First-principles data

Co2B6O9F3(NO3) [R-3] | r²SCAN+U+rVV10 (remark: the magnetic order is undecided) | total magnetic moment per atom 0.25 μB per atom